Calculated properties

According to DFT-PBEsol, the band of the Si-Cl stretch of Cl bonded to Si (mixed with the motion of the slab's own bonds; one mode per cell) at the reacting site before the step Cl* + H* → HCl(g) (with both atoms from the first of two neighbouring top atoms that aren't dimerised (SiH-Cl and GeH-H); each site atom also has an outer H) on otherwise H-covered Si(001)-2×1 (2.4 nm² cell) (remark: not checked against measurements) has an out-of-plane IR intensity per cell of 21 km/mol.